Q: What does N12 give for HfAgZn₂ (Fm3̄m, #225)?
A: The volume is 16.3 Å³/atom.

Task: estimate the r2SCAN meta-GGA result for PbPd₆Bi (Cmmm, #65) (ordered variant in P4/mmm).
Answer: volume 17.0 Å³/atom

Task: estimate the DFT-LDA result for Na₃VTe₄ (R3m, #160).
Answer: volume 28.0 Å³/atom

Task: estimate the SevenNet-0 (machine-learned potential) result for CeCo2Al3 (P6/mmm).
Answer: volume 15.9 Å³/atom